Calculations on monoclinic Zn₂Ga₂Sn₂BiSb₅ (C2) with HSE06 yield an energy of mixing ΔE_mix (reference states: ZnGaSnSb₃ and ZnGaSnBi₃, both in space group Imm2) of 0.682 meV per atom.